| Compound | System | Method | Remark | ΔE_vac (adsorbate-covered minus adsorbate-free surface) [eV] |
|---|---|---|---|---|
| (0001) face of wurtzite-structure ZnO after hydroxylation, carrying 5.6 OH bridges per nm² | intact adsorbed hexafluoroacetylacetone (enol), coverage 0.92 per nm² | r2SCAN on r2SCAN+rVV10 geometries | the slab has an unscreened polarization field; a bond of the surface opens | 1.78 |